DFT results

When intact adsorbed HfCl4 on amorphous SiO2 with 2.1 OSiMe3 and 2.1 OH per nm² (coverage 0.69 per nm²) is calculated with r²SCAN on r²SCAN+rVV10 geometries (remark: one small patch, and a learned potential made the glass; the surface is metastable, as it has a lower form), the vacuum-level shift upon adsorption (vs. the adsorbate-free surface) is 0.68 eV.
We ran HISS on an O vacancy with added H near the interface of monoclinic HfO₂(001) on amorphous SiO₂ (2.0 Å deep in a-SiO₂, measured from interface 1) (remark: one site in one model; includes a wider rearrangement of the stack; not checked against measurements) and found that its energy gain on capture of a free H atom (positive if bound) without change of the charge state +1 is 4.26 eV.
We ran HSE on interstitial O near the interfaces of HfO₂ over SiO₂ on Si(110) (3.5 Å into the amorphous HfO2 from interface 3, the second interface of SiO2 with HfO2, bonded to 1 Hf + 1 Si at charge 0, bonded to 2 Hf + 1 Si at charge -2, Fermi level at the VBM of Si, against O2 molecules) (remark: one site in one model; its depth differs with its charge; not checked against measurements) and found that its E_form(q = -2) is 0.51 eV.
When a polar Pca2_1 Hf₀.₅Zr₀.₅O₂(001) slab between the N faces of two TiN(111) electrodes shorted together (8 cation layers thick, ordered alloy, rock-salt TiN strained to match the film, abrupt interfaces, single domain, polarization referenced to cubic fluorite, 1/2 extra O per outermost cation at the top interface, polarization pointing away from that interface) is calculated with PBEsol on r²SCAN+rVV10 geometries (remark: not checked against measurements; an electrode reconstructed; an electrode reconstructed in the reference capacitor), the top-interface n-type SBH change from its stoichiometric value is 0.40 eV.
When dissociation of adsorbed Al(N(CH₃)₂)I into adsorbed Al(N(CH₃)₂) and an adsorbed I atom on Al-terminated D023-ZrAl₃(110) is calculated with harmonic transition-state theory on rev-vdW-DF2 (remark: this method missed its lab check on barriers), the base-10 logarithm of the forward reaction rate constant in s⁻¹ at 200 °C is 8.3, the base-10 logarithm of the forward reaction rate constant in s⁻¹ at 300 °C is 9.1, the base-10 logarithm of the forward reaction rate constant in s⁻¹ at 400 °C is 9.6 and the log10 of the reverse rate constant in s⁻¹ at 300 °C, per site at unit coverages is 11.9.
We ran PBEsol on HSE06 geometries on Ca on Zr's site next to F on O's site in monoclinic ZrO2 (P21/c) (charge 0, spin 1/2, on the O site with 3 Zr at a mean 2.09 Å, about C1 symmetry, nucleus: Zr with 7 O at 1.99 to 2.35 Å, 2.14 Å from the atom with the most spin) (remark: this charge is never the stable one) and found that its e²qQ/h (⁹¹Zr) is -40.1 MHz and its spin-up minus spin-down electron count in the atom's Voronoi cell is -0.009 electrons.
We ran transition-state theory with Eckart tunneling on PW6B95-D3(BJ)//ωB97X-D3(BJ) on the gas-phase abstraction Ru(C6H6)(chd) + Br → Ru(cyclo[CH2CHCHCHCHCH])(C6H6) + HBr (chd: 1,3-cyclohexadiene) (remark: not checked against measurements; overstated, as the saddle lies below the reactants; the pair may be trapped as a complex) and found that its log10 k_HPL at 100 °C (k in cm³/molecule/s) is -9.6, its log10 k_HPL at 200 °C (k in cm³/molecule/s) is -9.6, its log10 k_HPL at 300 °C (k in cm³/molecule/s) is -9.8 and its log10 k_HPL at 400 °C (k in cm³/molecule/s) is -10.1.
When an O atom (neighbours Ga at 1.81 Å (which has 4 O), Zn at 1.95 Å (4 O), Zn at 1.95 Å (4 O); 3.22 Å from the defect) at an O vacancy (charge 0; the missing O was bonded to 1 Ga and 3 Zn; nearest metals Zn at 1.4 Å, Zn at 1.8 Å, Zn at 1.9 Å, Ga at 3.0 Å and Zn at 3.4 Å) in amorphous Ga-Zn-O with Ga:Zn = 1:5 (broadened by 1 eV, energy scale aligned to the experimental peak of ZnO) is calculated with LAK with a full core hole on r²SCAN geometries (remark: such values missed their lab check; a learned potential made the glass; includes a lasting rearrangement of the glass), the O K-edge absorption onset at a cross section of 0.25 Mb is 531.96 eV, the center of mass of the O K-edge XAS spectrum between 528 and 548 eV is 538.59 eV, the O K-edge XAS peak position (1st of 3 peaks) is 534.4 eV, the photon energy of O K-edge absorption peak 2 of 3 is 537.8 eV and the position of the 3rd of 3 oxygen K-edge X-ray absorption peaks is 543.0 eV.
We ran GGA-PBEsol on a single Ti adatom on 3% biaxially tensile-strained Cu(110) (remark: not checked against measurements; the adatom is metastable, as it's lower once it enters or rearranges the surface) and found that its activation energy for adatom hopping along the easiest direction is 0.103 eV, its hopping barrier in the direction with the second-lowest diffusion barrier is 1.476 eV and its surface exchange barrier is 0.062 eV.
When an extra Mo atom in amorphous ZrSiO4 (charge 0, mean over cells' lowest sites) is calculated with r²SCAN (remark: a learned potential made the glass), the Bader charge on the Mo atom is 0.85 e and the total magnetization is 2 μ_B.
We ran HSE on Mn on Ga's site next to Zn on Ga's site in wurtzite GaN (P63mc) (charge -1, spin 2, about Cs symmetry, nucleus: Ga with 4 N at 1.93 to 1.95 Å, 3.21 Å from the atom with the most spin, mean of 2 alike) (remark: the isotropic part lacks core polarization) and found that its A_iso(⁶⁹Ga) is 14.0 MHz and its b(⁶⁹Ga) (axial hf term, A∥ = a + 2b) is 0.82 MHz.
We ran r²SCAN+rVV10 on the band of the Si-H stretch of SiH bonded to three Si (one mode per cell) at the reacting site after the step SiH2Cl2(g) → SiHCl2* + H* (at an adatom and the nearest rest atom (bare Si and bare Si)) on clean Si(111) 2×2 adatom reconstruction (simulation cell of 1.5 nm²) (remark: the product may have lower forms) and found that its ⟨d⟩ of the stretching bonds is 1.493 Å and its axial component of the bond's Cartesian interatomic force constant is 16.0 eV/Å².
When the reaction Rh(C2H4)2(acac)* → Rh(CH3C(O)CHC(CH2)O)(C2H4)2* + H* on Rh(111) precovered with 5.7 NH per nm² (1.57 nm² cell, acac: acetylacetonate) is calculated with r²SCAN+rVV10//rev-vdW-DF2 (remark: the same calculation in rev-vdW-DF2 missed its lab check on clean surfaces' barriers; the barrier may be far too high, as the path may not begin at the reactant's lowest pose; the slab's lower magnetic state isn't used; it binds differently on the clean surface), the ETS(covered) − ETS(clean), both relative to the gas phase is 2.01 eV.
When the removal of one surface atom as GeCl4(g) on initially clean rutile GeO₂(110) with 1.9 O atoms per nm² each replaced by 2 Cl atoms (cell area 1.07 nm²) is calculated with r²SCAN+rVV10 (remark: not checked against measurements; an upper bound; sensitive to the slab's thickness), the energy cost of removal at the easiest site found, with any ligands abstracted from the surface is 3.43 eV.
We ran r²SCAN on HSE06 geometries on the O-Ti pair (O_C–Ti_Si) in 4H-SiC (4H polytype, charge +1, spin 1/2, on the hexagonal site of C and the quasi-cubic site of Si, about Cs symmetry, nucleus: Si with 4 C at 1.85 to 1.91 Å, 3.23 Å from the atom with the most spin, mean of 2 alike) and found that its spin-up minus spin-down electron count in the atom's Voronoi cell is 0.008 electrons.
When a Ca-for-Nb substitution (Ca_Nb) in NbSi₂ (P6₂22, No. 180) is calculated with r²SCAN, the Bader charge on Ca is 1.11 e, the μ(Ca) is 0 μ_B, the V_rel is 10.4 Å3, the nearest Ca–Si separation is 2.68 Å and the nearest Ca–Nb separation is 3.26 Å.